ZrNi2In5(1 0 0) slab in #139, 8.6 Å film
functional: HSE06
density of states within about 0.2 eV of the Fermi level: 0.486 states/eV per atom

Ta2RuN3(10-10) slab in #189, 17.7 Å film
functional: HSE06
density of states within about 0.2 eV of the Fermi level: 0.288 states/eV per atom

Sc2NiAl4Si2 in I4/mmm, (101) surface, 7.8 Å film
functional: GGA-PBEsol
density of states within about 0.2 eV of the Fermi level: 0.535 states/eV per atom

ScAuAg in I4mm
functional: HSE06
density of states within about 0.2 eV of the Fermi level: 0.289 states/eV per atom
mean Fermi velocity: 6.746 10⁵ m/s

Ag2In5Sn in Cm, (010) surface, 6.4 Å film
functional: HSE06
remark: doubtful
density of states within about 0.2 eV of the Fermi level: 0.270 states/eV per atom

Mo2C in Pnnm, (010) surface, 7.8 Å film
functional: r²SCAN
density of states within about 0.2 eV of the Fermi level: 0.776 states/eV per atom

Ta4Pt(1 0 0) slab in #87, 10.6 Å film
functional: LDA
density of states within about 0.2 eV of the Fermi level: 0.814 states/eV per atom

BaIrGa2 in P63/mmc
functional: vdW-DF-cx
density of states within about 0.2 eV of the Fermi level: 0.773 states/eV per atom

MgScRhPd, (110)-oriented film, about 11 Å thick
functional: HISS
density of states within about 0.2 eV of the Fermi level: 0.317 states/eV per atom

B2 DyAl
functional: r²SCAN
density of states within about 0.2 eV of the Fermi level: 4.365 states/eV per atom
mean Fermi velocity: 0.752 10⁵ m/s
spin polarisation near the Fermi level: -92.03 %
largest spin moment on one atom: 4.708 μB

BaNi3 in #166
functional: r2SCAN+rVV10
density of states within about 0.2 eV of the Fermi level: 0.846 states/eV per atom
mean Fermi velocity: 3.042 10⁵ m/s

CoSn in P63/mmc
functional: LDA
density of states within about 0.2 eV of the Fermi level: 1.012 states/eV per atom
mean Fermi velocity: 2.985 10⁵ m/s

MgNi2In4(10-11) slab in #166, 11.1 Å film
functional: HSE06
density of states within about 0.2 eV of the Fermi level: 0.430 states/eV per atom

Sr2Pd2Bi3(1 0 0) slab in #12, 10.6 Å film
functional: r²SCAN
density of states within about 0.2 eV of the Fermi level: 0.254 states/eV per atom

NpOSe(1 0 0) slab in #129, 7.6 Å film
functional: SOGGA
remark: doubtful
density of states within about 0.2 eV of the Fermi level: 2.038 states/eV per atom
spin polarisation near the Fermi level: 100 %

LaPdGe2 in #63
functional: vdW-DF2
density of states within about 0.2 eV of the Fermi level: 0.412 states/eV per atom

Hf2ZrV2Se10 in #12, 2D sheet, 1 layer
functional: r2SCAN+rVV10
density of states within about 0.2 eV of the Fermi level: 0.272 states/eV per atom
spin polarisation near the Fermi level: 61.21 %
largest spin moment on one atom: 1.454 μB

Co2Ni3 in I4/mmm, (110) surface, 6.9 Å film
functional: r²SCAN
density of states within about 0.2 eV of the Fermi level: 0.944 states/eV per atom
spin polarisation near the Fermi level: -68.67 %
largest spin moment on one atom: 2.081 μB

ZrTiGe(0 0 1) slab in #139, 22.3 Å film
functional: optB88-vdW
density of states within about 0.2 eV of the Fermi level: 1.081 states/eV per atom

AuIn2Sn2Sb(11-20) slab in #166, 10.8 Å film
functional: HSE06
remark: doubtful
density of states within about 0.2 eV of the Fermi level: 0.444 states/eV per atom

Rh2NiGa3 in #123
functional: HSE06
density of states within about 0.2 eV of the Fermi level: 0.385 states/eV per atom

La5Se4S(1 0 0) slab in #139, 6.3 Å film
functional: r²SCAN
remark: doubtful
density of states within about 0.2 eV of the Fermi level: 0.542 states/eV per atom

HfTaSi(1 0 0) slab in #129, 9.5 Å film
functional: r2SCAN+SOC
density of states within about 0.2 eV of the Fermi level: 0.796 states/eV per atom

Lu2Au2Sn(1 0 0) slab in #136, 11.6 Å film
functional: r²SCAN
density of states within about 0.2 eV of the Fermi level: 0.561 states/eV per atom

TiCoNiZn in I-4m2, (100) surface, 3.8 Å film
functional: GGA-PBEsol
density of states within about 0.2 eV of the Fermi level: 0.926 states/eV per atom

RhNi4(1 1 0) slab in #87, 4.0 Å film
functional: HSE06
remark: doubtful: the cells may be in different spin or electronic states, so their differences needn't come from the stated change
density of states within about 0.2 eV of the Fermi level: 0.187 states/eV per atom
spin polarisation near the Fermi level: 66.85 %
largest spin moment on one atom: 1.187 μB

La3In2Ge, (10-10) film, about 9 Å thick (on the ordered crystal's own axes)
functional: AM05
density of states within about 0.2 eV of the Fermi level: 0.984 states/eV per atom

NbCuAl in I4mm, (110) surface, 4.1 Å film
functional: HSE06
density of states within about 0.2 eV of the Fermi level: 0.501 states/eV per atom

Au4Si, (110)-oriented film, about 8 Å thick, with Cd for the outermost Au
functional: GGA-PBEsol
density of states within about 0.2 eV of the Fermi level: 0.409 states/eV per atom

SrIrNiZn(11-20) slab in #160, 8.4 Å film
functional: HSEsol
density of states within about 0.2 eV of the Fermi level: 0.445 states/eV per atom

SrPd4Si4, (100)-oriented film, about 8 Å thick (on the ordered crystal's own axes), with Ni for the outermost Pd
functional: HSE12s+SOC
density of states within about 0.2 eV of the Fermi level: 0.176 states/eV per atom

NiSe in P-3m1
functional: BEEF-vdW
density of states within about 0.2 eV of the Fermi level: 0.973 states/eV per atom
mean Fermi velocity: 3.145 10⁵ m/s